Simulation summary

- GaCrF6 in No. 148, temperature: 300, mass of: Ga, mass: 27.0: Boltzmann equation in the hybrid HSE06, with Ga's mass set to 27 (remark: without scattering by spins) BTE-calculated LTC along the b axis at room temperature using the HSE06 hybrid functional with one element assigned a different mass 8.37 W/m-K, c-axis κL at room temperature (HSE06, phonon BTE, one element's mass modified) 12.59 W/m-K
- MgNiO2 in No. 166, temperature: 300, grain: 20, mass of: Mg, mass: 58.7: Boltzmann equation in the hybrid HSE06, with Mg's mass set to 58.7 (remark: without scattering by spins) BTE-calculated LTC along the b axis at room temperature using the HSE06 hybrid functional with one element assigned a different mass 24.22 W/m-K, c-axis κL at room temperature (HSE06, phonon BTE, one element's mass modified) 24.98 W/m-K, mean LTC at room temperature and 20 nm grain size from BTE calculations with the HSE06 hybrid functional after changing one element's atomic mass 7.98 W/m-K
- Ni(ClO3)2 in P21/c, temperature: 300, mass of: Cl, mass: 79.9: Boltzmann equation in the hybrid HSE06, with Cl's mass set to 79.9 (remark: without scattering by spins) BTE-calculated LTC along the b axis at room temperature using the HSE06 hybrid functional with one element assigned a different mass 1.45 W/m-K, c-axis κL at room temperature (HSE06, phonon BTE, one element's mass modified) 2.21 W/m-K